- TiGeTe (001) surface (P4/nmm, tetragonal), slab: large: BEEF-vdW, on RPBE's structures BEEF-vdW chlorine adsorption energy E_ads 0.20 eV